## decomposition of adsorbed Si(CH3)2(CHCH2) to adsorbed Si(CH3)(CHCH2) and adsorbed CH3 on the Cu(111) surface
harmonic transition-state theory on RPBE//rev-vdW-DF2 results
lg(k_fwd/s⁻¹) at 200 °C: -2.4
lg(k_fwd/s⁻¹) at 300 °C: 0.4
lg(k_fwd/s⁻¹) at 400 °C: 2.3
log₁₀(k_−1/s⁻¹), reverse step, per site with θ = 1 for each reacting adsorbate, T = 300 °C: 9.0

## OH-terminated amorphous SiO2 (4.1 OH nm⁻²), reaction O-[C3H9Si]* + AlCl3 → O-AlCl2* + [C3H9Si]Cl at a full inhibitor layer of (dimethylamino)trimethylsilane (bound by SiMe3(NMe2) + H* → SiC3H9* + C2H7N; 2.8 per nm²), surface cell area 1.45 nm²
rev-vdW-DF2//r2SCAN+rVV10 results
remark: not checked against measurements; one patch of a glass that a learned potential made; the slab has a lower form
saddle-point energy relative to the isolated reactants: 0.42 eV
activation barrier from the adsorbed state: 1.12 eV
ΔE_r for forming the adsorbed products from the non-interacting reactants: -0.25 eV
overall energy change of reaction from isolated reactants to isolated products: 0.06 eV

## third transition state in the aqueous cleavage of the Sn-O bond of Sn(OH)3-OZn(OH)(H2O)2 (a cluster model of an oxide of In, Ga, Zn or Sn, such as IGZO or ITO) by HF2⁻, 3 further explicit waters, etchant at 1 mol/L, a path on which the metal first binds the new group; at this point: Sn-O breaks
ωB97M-V/SMD//B3LYP-D4 results
Sn–O(leaving group) Wiberg bond index: 0.04
IAO net charge q(Sn) of the central atom: 1.99 e
IAO charge on the leaving O: -0.83 e

## oxygen vacancy (V_O) in low-density amorphous InGaZnO4 (ρ = 5.53 g/cm³), model 5 (168 atoms/cell)
HSE06 + transition-state theory with r2SCAN prefactors results
remark: a learned potential made the glass; not checked against measurements; corrected for the glass's own relaxation
log10 of the defect diffusivity in cm²/s, charge +2, 100 °C: -20.9
log10 of the defect diffusivity in cm²/s, charge +2, 200 °C: -16.9
log10 of the defect diffusivity in cm²/s, charge +2, 300 °C: -14.2
log10 of the defect diffusivity in cm²/s, charge +2, 400 °C: -12.4